{"compound": "bare Ru(0001) vs. a-HfO2 (6.7 OH/nm²)", "system": "initial uptake of tetrakis(dimethylamido)hafnium after the inhibitor methoxytrimethylsilane (100 Pa; a layer with a one-molecule gap in each cell wherever it stays), 10 Pa precursor partial pressure", "method": "transition-state theory on rev-vdW-DF2//r²SCAN+rVV10 (no better than guessing on published processes)", "remark": "this method missed its lab check on sticking probabilities; first steps on ideal surfaces, not a film's selectivity; one patch of a glass that a learned potential made; this approach missed its lab check on selectivity; uptake on HfO2 is rough; uptake on Ru(0001) is rough", "log10 of the uptake rate ratio of Ru(0001) to HfO2 at 150 °C": -1.4, "log10 of the uptake rate ratio of Ru(0001) to HfO2 at 250 °C": -3.2, "log10 of the uptake rate ratio of Ru(0001) to HfO2 at 350 °C": -4.2}